{"formula": "LuNi₂Si₂", "sg": "No. 139", "xc": "DFT-PBEsol", "density of states N(E) averaged over approximately EF ± 0.2 eV [states/eV per atom]": 0.606}
{"formula": "Y₂Pt₂Cu", "sg": "No. 71", "xc": "WC", "remark": "doubtful: the average over energy may be far from the value at the Fermi level itself, and can even change the other way", "density of states N(E) averaged over approximately EF ± 0.2 eV [states/eV per atom]": 0.563}